Relaxed structures from a DFT study of Ga at the Σ3 (110) twist grain boundary in bcc Mo

They can include metastable forms and reference structures, such as a clean host or a free molecule. Learned potentials proposed many of the starting structures, and made any amorphous part.

A periodic cell (GaMo155), relaxed in r2SCAN with the first 24 atoms held:
156
Lattice="7.7178 5.4573 0 -7.7178 5.4573 0 -1.2939 -1.0299 29.1011" pbc="T T T"
Mo -3.859 4.106 0.008
Mo 3.859 4.106 0.008
Mo -3.859 6.834 0.008
Mo 3.859 6.834 0.008
Mo -1.278 2.285 0.075
Mo 1.276 3.164 0.08
Mo -1.278 5.014 0.075
Mo 6.44 5.014 0.075
Mo -6.442 5.892 0.08
Mo 1.276 5.893 0.08
Mo -1.278 7.742 0.075
Mo 1.276 8.621 0.08
Mo -3.873 1.317 26.81
Mo 1.288 2.204 26.816
Mo -3.873 4.046 26.81
Mo 3.845 4.046 26.81
Mo -6.43 4.932 26.816
Mo 1.288 4.933 26.816
Mo -3.873 6.774 26.81
Mo 1.288 7.661 26.816
Mo -1.293 0.379 26.88
Mo -1.293 3.108 26.88
Mo -1.293 5.836 26.88
Mo -1.293 8.565 26.88
Mo -0.002 1.373 2.288
Mo 2.573 2.288 2.273
Mo -2.575 3.192 2.274
Mo -0.002 4.102 2.286
Mo -5.145 5.016 2.273
Mo 2.573 5.017 2.273
Mo -2.576 5.92 2.274
Mo 5.142 5.921 2.274
Mo -0.002 6.83 2.286
Mo 2.573 7.746 2.274
Mo -2.575 8.65 2.274
Mo -0.002 9.559 2.286
Mo -1.291 2.298 4.502
Mo 1.285 3.202 4.503
Mo -3.862 4.114 4.497
Mo 3.856 4.114 4.498
Mo -1.29 5.028 4.503
Mo 6.427 5.026 4.504
Mo -6.433 5.93 4.502
Mo 1.284 5.93 4.501
Mo -3.862 6.842 4.497
Mo 3.855 6.842 4.497
Mo -1.29 7.756 4.503
Mo 1.285 8.659 4.502
Mo -0.006 1.397 6.734
Mo 2.57 2.305 6.735
Mo -2.582 3.217 6.733
Mo -0.006 4.125 6.732
Mo -5.148 5.034 6.735
Mo 2.571 5.035 6.734
Mo -2.58 5.947 6.729
Mo 5.138 5.946 6.732
Mo -0.006 6.855 6.735
Mo 2.568 7.761 6.732
Mo -2.581 8.673 6.732
Mo -0.006 9.583 6.733
Mo -1.292 2.317 8.967
Mo 1.28 3.225 8.957
Mo -3.866 4.134 8.96
Mo 3.852 4.136 8.968
Mo -1.297 5.047 8.963
Mo 6.424 5.048 8.963
Mo -6.438 5.953 8.963
Mo 1.28 5.952 8.96
Mo -3.868 6.864 8.97
Mo 3.852 6.866 8.97
Mo -1.293 7.779 8.964
Mo 1.281 8.685 8.963
Mo -0.007 1.423 11.169
Mo 2.565 2.325 11.186
Mo -2.587 3.23 11.191
Mo -0.013 4.148 11.177
Mo -5.154 5.055 11.195
Mo 2.562 5.053 11.19
Mo -2.585 5.963 11.185
Mo 5.136 5.964 11.196
Mo -0.009 6.881 11.177
Mo 2.562 7.782 11.19
Mo -2.577 8.699 11.197
Mo -0.007 9.612 11.188
Mo -1.282 2.367 13.405
Mo 1.266 3.247 13.384
Mo -3.871 4.116 13.438
Mo 3.846 4.116 13.436
Mo -1.292 5.096 13.375
Mo 6.432 5.12 13.417
Mo -6.444 5.982 13.405
Mo 1.266 5.967 13.39
Mo 3.839 6.842 13.444
Mo -3.868 6.853 13.435
Mo -1.291 7.82 13.384
Mo 1.265 8.7 13.398
Ga -0.026 1.282 15.685
Mo -2.615 2.166 15.738
Mo 2.525 3.017 15.739
Mo -0.021 4.035 15.685
Mo -2.602 4.892 15.733
Mo 5.121 4.878 15.741
Mo -5.145 5.745 15.748
Mo 2.559 5.769 15.747
Mo -0.02 6.742 15.687
Mo -2.606 7.614 15.735
Mo -0.022 9.446 15.698
Mo -5.157 3.026 15.755
Mo -1.291 3.05 17.916
Mo 3.838 3.977 17.948
Mo -6.465 4.912 17.925
Mo 1.259 4.902 17.94
Mo -1.31 5.807 17.941
Mo 1.267 7.62 17.945
Mo -1.302 8.521 17.943
Mo -1.321 0.34 17.963
Mo 1.276 2.165 17.962
Mo -3.875 3.975 17.952
Mo -3.874 6.704 17.955
Mo 3.834 6.705 17.957
Mo -0.019 1.264 20.166
Mo -2.588 2.181 20.168
Mo -5.167 3.089 20.155
Mo 2.554 3.083 20.163
Mo -0.018 3.996 20.157
Mo -2.58 4.896 20.155
Mo 5.128 4.901 20.166
Mo -5.159 5.805 20.165
Mo 2.557 5.81 20.162
Mo -0.019 6.722 20.16
Mo -2.59 7.635 20.164
Mo -0.018 9.45 20.159
Mo -1.298 0.368 22.398
Mo -3.87 1.278 22.387
Mo 1.269 2.183 22.393
Mo -1.299 3.096 22.398
Mo -3.871 4.008 22.395
Mo 3.846 4.009 22.401
Mo -6.448 4.911 22.395
Mo 1.27 4.91 22.392
Mo -1.3 5.824 22.397
Mo -3.873 6.737 22.388
Mo 1.271 7.64 22.393
Mo -1.3 8.554 22.397
Mo -0.012 1.291 24.616
Mo -2.58 2.193 24.618
Mo -5.156 3.108 24.603
Mo 2.562 3.109 24.604
Mo -7.729 4.021 24.618
Mo -0.012 4.02 24.617
Mo -2.581 4.924 24.615
Mo 5.137 4.922 24.616
Mo -5.156 5.839 24.606
Mo 2.559 5.84 24.61
Mo -0.012 6.748 24.616
Mo -2.578 7.649 24.621

A periodic cell (GaMo155), relaxed in r2SCAN with the first 24 atoms held:
156
Lattice="7.7178 5.4573 0 -7.7178 5.4573 0 -1.2939 -1.0299 29.1011" pbc="T T T"
Mo -3.859 4.106 0.008
Mo 3.859 4.106 0.008
Mo -3.859 6.834 0.008
Mo 3.859 6.834 0.008
Mo -1.278 2.285 0.075
Mo 1.276 3.164 0.08
Mo -1.278 5.014 0.075
Mo 6.44 5.014 0.075
Mo -6.442 5.892 0.08
Mo 1.276 5.893 0.08
Mo -1.278 7.742 0.075
Mo 1.276 8.621 0.08
Mo -3.873 1.317 26.81
Mo 1.288 2.204 26.816
Mo -3.873 4.046 26.81
Mo 3.845 4.046 26.81
Mo -6.43 4.932 26.816
Mo 1.288 4.933 26.816
Mo -3.873 6.774 26.81
Mo 1.288 7.661 26.816
Mo -1.293 0.379 26.88
Mo -1.293 3.108 26.88
Mo -1.293 5.836 26.88
Mo -1.293 8.565 26.88
Mo 0 1.362 2.289
Mo 2.575 2.277 2.274
Mo -2.575 3.182 2.276
Mo 0 4.09 2.287
Mo -5.143 5.004 2.276
Mo 2.575 5.006 2.275
Mo -2.572 5.911 2.268
Mo 5.143 5.91 2.274
Mo 0 6.819 2.289
Mo 2.572 7.732 2.269
Mo -2.575 8.638 2.275
Mo 0 9.549 2.287
Mo -1.287 2.276 4.504
Mo 1.287 3.181 4.503
Mo -3.86 4.093 4.486
Mo 3.858 4.093 4.497
Mo -1.289 5.003 4.506
Mo 6.429 5.004 4.504
Mo -6.432 5.91 4.503
Mo 1.288 5.909 4.502
Mo -3.861 6.822 4.502
Mo 3.859 6.822 4.502
Mo -1.289 7.734 4.503
Mo 1.287 8.64 4.505
Mo -0.002 1.365 6.728
Mo 2.575 2.279 6.729
Mo -2.578 3.188 6.737
Mo -0.001 4.095 6.729
Mo -5.143 4.999 6.738
Mo 2.568 4.993 6.743
Mo -2.58 5.911 6.732
Mo 5.14 5.908 6.727
Mo -0.002 6.822 6.731
Mo 2.576 7.733 6.734
Mo -2.572 8.651 6.741
Mo -0.002 9.549 6.729
Mo -1.311 2.281 8.931
Mo -6.413 5.908 8.931
Mo 1.271 3.162 8.991
Mo -3.862 4.094 8.968
Mo 3.857 4.094 8.958
Mo -1.291 5.016 8.959
Mo 6.44 5.026 8.991
Mo 1.288 5.915 8.958
Mo -3.856 6.822 8.961
Mo 3.851 6.823 8.961
Mo -1.292 7.731 8.959
Mo 1.286 8.631 8.957
Ga -0.003 1.367 11.178
Mo 2.601 2.289 11.179
Mo -2.562 3.171 11.182
Mo -0.016 4.122 11.167
Mo -5.164 5.018 11.184
Mo 2.571 5.013 11.187
Mo -2.579 5.917 11.189
Mo 5.112 5.9 11.181
Mo -0.003 6.825 11.175
Mo 2.573 7.729 11.19
Mo -2.578 8.633 11.186
Mo 0.009 9.529 11.167
Mo 1.252 3.133 13.335
Mo 6.461 5.064 13.329
Mo -1.306 2.309 13.403
Mo -1.276 5.032 13.376
Mo -6.42 5.896 13.407
Mo 1.278 5.9 13.39
Mo -3.854 6.806 13.448
Mo 3.847 6.811 13.45
Mo -1.283 7.758 13.385
Mo 1.273 8.625 13.382
Mo -3.863 4.079 13.456
Mo 3.854 4.079 13.46
Mo -0.002 1.311 15.683
Mo -2.59 2.219 15.747
Mo -5.146 3.101 15.747
Mo 2.566 3.106 15.725
Mo -0.003 4.036 15.674
Mo -2.582 4.94 15.737
Mo 5.144 4.938 15.716
Mo -0.004 6.77 15.679
Mo -2.592 7.669 15.749
Mo -0.005 9.504 15.675
Mo -5.138 5.824 15.752
Mo 2.582 5.832 15.756
Mo -1.292 0.387 17.935
Mo 1.283 2.211 17.935
Mo -1.287 3.114 17.94
Mo 3.855 4.025 17.947
Mo -6.441 4.942 17.94
Mo 1.279 4.939 17.938
Mo -1.288 5.842 17.94
Mo 1.278 7.671 17.941
Mo -1.289 8.574 17.937
Mo -3.862 4.025 17.953
Mo 3.856 6.75 17.951
Mo -3.861 6.757 17.952
Mo -0.006 1.3 20.156
Mo -2.574 2.212 20.164
Mo -5.151 3.116 20.161
Mo 2.566 3.116 20.161
Mo -0.005 4.028 20.155
Mo -2.575 4.941 20.163
Mo 5.144 4.94 20.162
Mo -5.152 5.844 20.163
Mo 2.567 5.844 20.16
Mo -0.006 6.758 20.156
Mo -2.575 7.669 20.161
Mo -0.007 9.486 20.155
Mo -1.291 0.389 22.399
Mo -3.863 1.302 22.393
Mo 1.278 2.207 22.393
Mo -1.291 3.118 22.399
Mo -3.863 4.032 22.394
Mo 3.855 4.031 22.391
Mo -6.44 4.935 22.393
Mo 1.277 4.934 22.393
Mo -1.291 5.847 22.399
Mo -3.863 6.76 22.393
Mo 1.277 7.663 22.392
Mo -1.291 8.576 22.399
Mo -0.008 1.303 24.617
Mo -2.576 2.206 24.617
Mo -5.152 3.121 24.605
Mo 2.565 3.121 24.606
Mo -7.725 4.032 24.616
Mo -0.008 4.031 24.617
Mo -2.576 4.935 24.616
Mo 5.141 4.935 24.617
Mo 2.566 5.85 24.605
Mo -5.152 5.85 24.605
Mo -0.008 6.76 24.616
Mo -2.576 7.664 24.616

A slab (GaMo155), relaxed in r2SCAN with the first 24 atoms held:
156
Lattice="7.7178 5.4573 0 -7.7178 5.4573 0 0 0 39.62" pbc="T T F"
Mo 1.286 2.173 17.513
Mo -3.873 4.019 17.513
Mo 3.845 4.019 17.513
Mo -6.432 4.901 17.513
Mo 1.286 4.902 17.513
Mo -3.873 6.747 17.513
Mo 3.845 6.748 17.513
Mo 1.286 7.63 17.513
Mo -1.294 3.096 17.575
Mo -1.294 5.824 17.575
Mo 6.424 5.825 17.575
Mo -1.294 8.553 17.575
Mo 2.565 3.096 19.814
Mo -5.153 5.824 19.814
Mo 2.565 5.825 19.814
Mo 2.565 8.553 19.814
Mo -0.017 2.171 19.882
Mo -2.57 4.021 19.882
Mo 5.148 4.021 19.882
Mo -0.017 4.9 19.882
Mo -2.57 6.75 19.882
Mo 5.148 6.75 19.882
Mo -0.017 7.628 19.882
Mo -0.017 10.357 19.882
Mo -0.016 1.281 6.5
Mo -2.588 2.187 6.5
Mo 2.557 3.099 6.501
Mo -0.016 4.01 6.5
Mo -2.588 4.916 6.5
Mo 5.13 4.916 6.5
Mo -5.161 5.827 6.501
Mo 2.557 5.827 6.501
Mo -0.016 6.738 6.5
Mo -2.588 7.645 6.5
Mo 2.557 8.556 6.501
Mo -0.016 9.467 6.5
Mo 1.272 2.189 8.619
Mo -1.3 3.098 8.621
Mo -3.873 4.008 8.619
Mo 3.845 4.008 8.619
Mo -6.446 4.917 8.619
Mo 1.272 4.917 8.619
Mo -1.3 5.827 8.621
Mo 6.417 5.827 8.621
Mo -3.873 6.737 8.619
Mo 3.845 6.737 8.619
Mo 1.272 7.646 8.619
Mo -1.3 8.556 8.621
Mo -0.014 1.278 10.858
Mo -2.584 2.188 10.858
Mo 2.56 3.098 10.859
Mo -0.014 4.007 10.858
Mo -2.584 4.917 10.858
Mo 5.133 4.917 10.858
Mo -5.158 5.826 10.859
Mo 2.56 5.827 10.859
Mo -0.014 6.736 10.858
Mo -2.584 7.646 10.858
Mo 2.56 8.555 10.859
Mo -0.014 9.464 10.858
Mo 1.274 2.185 13.091
Mo -1.297 3.097 13.097
Mo -3.868 4.01 13.09
Mo 3.85 4.01 13.09
Mo -6.444 4.913 13.091
Mo 1.274 4.913 13.091
Mo -1.297 5.826 13.097
Mo 6.42 5.826 13.097
Mo -3.868 6.738 13.091
Mo 3.849 6.738 13.09
Mo 1.274 7.642 13.091
Mo -1.297 8.554 13.097
Mo -0.011 1.28 15.316
Mo -2.58 2.184 15.316
Mo 2.563 3.097 15.305
Mo -0.011 4.008 15.316
Mo -2.58 4.913 15.316
Mo 5.137 4.913 15.316
Mo -5.154 5.825 15.305
Mo 2.563 5.825 15.304
Mo -0.011 6.737 15.316
Mo -2.58 7.642 15.316
Mo 2.563 8.554 15.305
Mo -0.011 9.466 15.316
Mo 1.28 1.28 22.077
Mo -1.295 3.097 22.087
Mo 1.28 4.008 22.08
Mo -3.87 4.914 22.075
Mo 3.849 4.915 22.075
Mo -1.295 5.825 22.092
Mo 6.423 5.826 22.093
Mo 1.28 6.738 22.078
Mo -3.87 7.643 22.081
Mo 3.848 7.643 22.08
Mo -1.296 8.552 22.087
Mo 1.28 9.466 22.08
Mo -0.007 2.186 24.308
Mo 2.565 3.101 24.293
Mo -2.584 4.009 24.308
Mo 5.134 4.01 24.31
Mo -0.008 4.913 24.305
Mo -5.156 5.827 24.302
Mo 2.562 5.826 24.302
Mo -2.584 6.739 24.306
Mo 5.134 6.739 24.306
Mo -0.007 7.643 24.308
Mo 2.563 8.556 24.299
Mo -0.011 10.368 24.299
Mo 1.277 1.279 26.523
Mo -1.3 3.1 26.537
Mo 1.275 4.005 26.541
Mo -3.869 4.916 26.537
Mo 3.845 4.918 26.534
Mo -1.297 5.827 26.536
Mo 6.423 5.83 26.539
Mo 1.276 6.736 26.531
Mo -3.874 7.644 26.539
Mo 3.846 7.647 26.536
Mo -1.296 8.556 26.534
Mo 1.278 9.467 26.541
Mo -0.012 2.186 28.774
Mo 2.556 3.095 28.763
Mo -2.584 4.009 28.756
Mo 5.134 4.009 28.761
Mo -0.012 4.923 28.758
Mo -5.157 5.83 28.772
Mo 2.565 5.835 28.77
Mo -2.584 6.739 28.762
Mo 5.133 6.736 28.762
Mo -0.017 7.639 28.772
Mo 2.56 8.551 28.757
Mo -0.008 10.38 28.765
Mo 1.273 1.28 31.023
Mo -1.281 3.092 30.97
Mo 1.28 4.018 31.004
Mo -3.891 4.926 30.971
Mo 3.846 4.917 31.001
Mo -1.319 5.799 31.029
Mo 6.411 5.817 31.01
Mo 1.273 6.738 30.993
Mo -3.865 7.658 31.01
Mo 3.865 7.676 31.029
Mo -1.299 8.557 31
Mo 1.266 9.457 31.004
Mo -0.027 2.209 33.12
Mo 2.57 3.119 33.122
Mo 0.019 4.962 33.116
Mo -5.144 5.809 33.12
Mo 2.555 5.807 33.145
Mo 5.117 6.708 33.106
Mo -2.572 6.769 33.107
Mo -0.009 7.667 33.144
Mo 2.527 8.513 33.116
Mo -0.025 10.356 33.121
Mo 5.131 4.01 33.153
Ga -2.587 4.01 33.33
